CrAlMgO4(013) (Imma) (top layer a half layer of Cr, then 2 O) was studied in r2SCAN+U, where its perpendicular relaxation of the outermost chromium atoms away from the slab's central plane equals -0.15 angstrom.

CoWP2(10-10) (P6_3/mmc) (top layer P, then WCo) was studied in r2SCAN, where its perpendicular relaxation of the outermost phosphorus atoms away from the slab's central plane equals 0.03 angstrom.

Within r2SCAN, RhB(0001) (P6_3/mmc) (top layer a half layer of B, then Rh) is found to have a perpendicular relaxation of the outermost boron atoms away from the slab's central plane of -0.29 angstrom.

Sn3Ca(100) (Pm-3m) (top layer a half layer of Sn, then CaSn) was studied in r2SCAN, where its perpendicular relaxation of the outermost tin atoms away from the slab's central plane equals -0.12 angstrom.

6H-perovskite Ir2NiBa3O9(0001) (top layer a half layer of Ni, then BaO3) was studied in r2SCAN, where its perpendicular relaxation of the outermost nickel atoms away from the slab's central plane equals -0.69 angstrom.

Within r2SCAN+rVV10, the (20-1) surface of Ba2Bi2O2S3 (C2/m) (ending in S over Bi) is found to have a perpendicular relaxation of the outermost sulfur atoms away from the slab's central plane of -0.17 angstrom.

ZrSe3(130) (Cmcm) (top layer Se, then Se (out of ZrSe), Zr (out of ZrSe), Se and Se) was studied in r2SCAN+rVV10, where its perpendicular relaxation of the outermost selenium atoms away from the slab's central plane equals -0.14 angstrom.

tetragonal WO3(101) (P4/nmm) (top layer a half layer of O, then O) was studied in r2SCAN, where its perpendicular relaxation of the outermost oxygen atoms away from the slab's central plane equals 0.27 angstrom.

The (111) surface of MnSc2Se4 (Fd-3m) (ending in half a plane of Sc over Mn) was studied in r2SCAN, where its perpendicular relaxation of the outermost scandium atoms away from the slab's central plane equals -0.55 angstrom.

Within r2SCAN, RhNi4La(110) (Cmmm) (top layer a half layer of LaNi, then Ni) is found to have a perpendicular relaxation of the outermost lanthanum atoms away from the slab's central plane of -0.32 angstrom and a perpendicular relaxation of the outermost nickel atoms away from the slab's central plane of -0.17 angstrom.

The (001) surface of YAsTe (Pnma) (ending in Y over Te) was studied in r2SCAN+rVV10, where its perpendicular relaxation of the outermost yttrium atoms away from the slab's central plane equals -0.39 angstrom.

Within r2SCAN, AlY2Si2(001) (Immm) (top layer Y, then AlSi2) is found to have a perpendicular relaxation of the outermost yttrium atoms away from the slab's central plane of -0.14 angstrom.

Within r2SCAN, Sn2Ni2Mg(010) (Pmmn) (top layer Sn2Ni2Mg, then Sn2Ni2Mg) is found to have a perpendicular relaxation of the outermost magnesium atoms away from the slab's central plane of 0.04 angstrom.

Within r2SCAN, SnTi3(110) (Pm-3m) (top layer a half layer of Ti, then TiSn) is found to have a perpendicular relaxation of the outermost titanium atoms away from the slab's central plane of -0.30 angstrom.

The (001) surface of UMoC2 (Pnma) (ending in C over U) was studied in r2SCAN, where its perpendicular relaxation of the outermost carbon atoms away from the slab's central plane equals -0.32 angstrom.

The (010) surface of CaPtGe2 (Cmcm) (ending in half a plane of Ca over Ge) was studied in r2SCAN, where its perpendicular relaxation of the outermost calcium atoms away from the slab's central plane equals -0.30 angstrom.